According to DFT (PBEsol), BaSrTi2O6 [Fm-3m] has a volume of 12.2 Å³/atom. According to PBE+D3, chalcopyrite CdSiAs2 has a volume of 23.7 Å³/atom.